With a collision-limit estimate on ωB97M(2)//PBE0-D3(BJ), we obtain for the gas-phase reaction NFCl2 → NFCl + Cl (remark: not checked against measurements) a log10 of the upper-bound first-order rate constant (s⁻¹) in the high-pressure limit at 200 °C of 0.7, a log10 of the upper-bound first-order rate constant (s⁻¹) in the high-pressure limit at 300 °C of 3.5 and a log10 of the upper-bound first-order rate constant (s⁻¹) in the high-pressure limit at 400 °C of 5.5.